Fe₁₅Si (space group Pm3̄m), neutral vacancy on the iron sublattice (V_Fe) (site 1 of 4), 32-atom cell, Fe-rich by TM (remark: doubtful: it includes the strain energy of another functional's geometry) → formation enthalpy 2.35 eV
GaIrSc (space group Pnma) by PBEsol → atomic volume 16.6 Å^3/atom
Ga₂Co (space group P2₁/m), cadmium substituting for gallium (Cd_Ga) (11-fold site), 1 in 24 by r²SCAN → unit cell dimension a 3.705 angstrom, b-axis lattice constant 10.44 angstrom, lattice constant c 6.599 angstrom, average distance from the dopant site to its 11 nearest neighbors 2.777 angstrom, volume change per atom 1.228 %
Heusler PbPd₂Sc, neutral vacancy on the scandium sublattice (V_Sc), 32-atom cell by rMS-RPBEl → mean density of states in a window of roughly ±0.4 eV centred on EF 0.492 states/eV per atom